Calculated properties

mBJ gives GeSi2O6 [C222, No. 21] (+1.6% (001) biaxial strain) a calculated minimum direct energy gap of 7.227 eV.
HSE06+D3 gives Hf2TiS4Se2 [Cm] (-0.5% biaxial strain in the (001) plane) a calculated minimum direct energy gap of 1.085 eV, a strain energy per atom of 0.730 meV/atom and an average in-plane normal stress (+ tensile, − compressive) of -0.829 GPa.
LDA predicts that CS2 [Cmce, No. 64] (+4.5% (010) biaxial strain) (remark: doubtful: it relaxed to a cell whose proportions differ from the given one's by over 8%) has a calculated minimum direct energy gap of 2.831 eV.
HSE06 predicts that Ga2S2ClI [Pmm2, No. 25] has a calculated minimum direct energy gap of 1.651 eV.
r²SCAN+rVV10 predicts that C2N2Te3 [Pnma] has a calculated minimum direct energy gap of 1.721 eV.
r²SCAN-L gives Cd3Hg2ZnTe6 [Cm, No. 8] a calculated minimum direct energy gap of 0.497 eV.
r2SCAN gives KNaCdSnS4 [I-4, No. 82] (shear strain of +0.75% between the [100] and [001] directions) a calculated minimum direct energy gap of 2.492 eV.
HSE06 gives MgCd3S2Se2 [R3m, No. 160] (biaxially strained by +3% in the (0001) plane, cell otherwise fixed) a calculated minimum direct energy gap of 1.255 eV, a strain energy per atom of 17.78 meV/atom and an average in-plane normal stress (+ tensile, − compressive) of 4.523 GPa.
LDA predicts that Al2GaPAs2 [Imm2] has a calculated minimum direct energy gap of 1.616 eV.
RS-DDH predicts that Rb2TeCl4Br2 [I4/mmm] has a calculated minimum direct energy gap of 4.234 eV.
LC-ωPBE gives Cd6TiO8 [Fm-3m, No. 225] (pressurized to 2 GPa) a calculated minimum direct energy gap of 6.934 eV.
r²SCANh gives K2Au2ZrTe4 [C222, No. 21] a calculated minimum direct energy gap of 1.552 eV and a median of the optical transition energies of 4.098 eV.
r2SCAN predicts that KAsO3 [Immm, No. 71] has a calculated minimum direct energy gap of 3.992 eV.
r2SCAN gives SrInAlSe4 [P4/nbm] a calculated minimum direct energy gap of 2.307 eV.
HSE06 predicts that CaBeAsH [P3m1, No. 156] has a calculated minimum direct energy gap of 3.058 eV, a G_VRH of 55.11 GPa, a VRH-averaged elastic modulus E of 129.9 GPa, a C11 of 169.9 GPa, a C12 of 39.69 GPa and a C13 of 25.47 GPa.
HLE17 gives K5HF4 [R-3m, No. 166] a calculated minimum direct energy gap of 5.816 eV.
HSE06 gives MgHg3Se2Te2 [Cmm2, No. 35] a calculated minimum direct energy gap of 0.642 eV.
HSEsol gives Ag2CdZn3Ga2S8 [P1, No. 1] (ε_[010] = +1.5%, uniaxial) a calculated minimum direct energy gap of 2.543 eV.
HISS predicts that C34H54Se2 [P-1, No. 2] has a calculated minimum direct energy gap of 3.751 eV and a hole effective mass (harmonic mean over directions) of 2.982 m_0.
HSEsol gives TiSnO4 [P212121, No. 19] a calculated minimum direct energy gap of 4.424 eV.
revM11 predicts that K3TaSeTe3 [R3m, No. 160] (ε_[0001] = -1%, uniaxial) has a calculated minimum direct energy gap of 6.294 eV.
HSE06 predicts that Zn5HgSe3Te3 [P3m1, No. 156] has a calculated minimum direct energy gap of 1.216 eV and a median of the optical transition energies of 5.441 eV.
LDA predicts that C16H8Br2P2O2 [P21/c] (remark: doubtful: the cells may differ in a second way, such as a distortion that only some of them made, so their differences needn't come from the stated change) has a calculated minimum direct energy gap of 1.021 eV.
HSE06 predicts that Pb2S3 [P21/c] has a calculated minimum direct energy gap of 0.664 eV.
rVV10 gives C16F8I2 [P21/c] (at 8 GPa) a calculated minimum direct energy gap of 1.805 eV.
HSE06+D3(BJ) predicts that Ga2S3 [R-3m, No. 166] (pressurized to 3 GPa) has a calculated minimum direct energy gap of 1.361 eV. As measured, Ga2S3 (Cc) at ambient pressure has a band gap of 3.2 eV.
mBJ predicts that Ti3Ni3PtSb4 [Cm, No. 8] has a calculated minimum direct energy gap of 0.862 eV.
HSEsol gives C4H12P10S8 [P-1, No. 2] a calculated minimum direct energy gap of 1.004 eV.
PBEsol predicts that MgGeTeO6 [P312] has a calculated minimum direct energy gap of 2.698 eV.
HSE06 predicts that CaPbP2O8 [C2/c] has a calculated minimum direct energy gap of 3.076 eV and a median of the optical transition energies of 10.88 eV.
HSE12s predicts that AgGaSe2O8 [C2/m, No. 12] has a calculated minimum direct energy gap of 3.843 eV.
HISS predicts that C8H16N2O8S2 [P-1, No. 2] has a calculated minimum direct energy gap of 5.443 eV.